We ran rev-vdW-DF2 with HSE06 band edges on Re on Ce's site in ceria (CeO2) (Fm-3m) (with the pure elements as reservoirs) (remark: not checked against measurements) and found that its formation energy with Fermi level in mid gap is 6.10 eV and its most stable charge with Fermi level in mid gap is 3 e.
We ran r2SCAN on r2SCAN+rVV10 geometries on the adsorbed product of the step Cr(CO)6 → Cr(CO)5* + CO on hydroxylated (1̄11) surface of monoclinic HfO₂ with 2.3 terminal and 2.3 bridging OH groups per nm² (θ = 0.76 nm⁻²) (remark: the product may have lower forms) and found that its shift of the vacuum level by the adsorbate (relative to the adsorbate-free surface) is 0.30 eV.
We ran ωB97M-V//ωB97X-D3(BJ) on the gas-phase dissociative ionization e⁻ + HfCp(NMe2) → HfCp + NMe2⁺ (rearranged) + 2 e⁻ (remark: not checked against measurements; spin-contaminated) and found that its thermochemical threshold energy at 0 K is 9.61 eV.
We ran r2SCAN on BP (boron phosphide) (F4̄3m, cubic) (sheared along [112̄] on (111), cell otherwise free to relax) and found that its true shear stress (at 42% shear strain) is 29.4 GPa, its true shear stress (at 45.5% shear strain) is 29.2 GPa, its true shear stress (at 46.4% shear strain) is 28.3 GPa and its true shear stress (at 47.2% shear strain) is 25.8 GPa.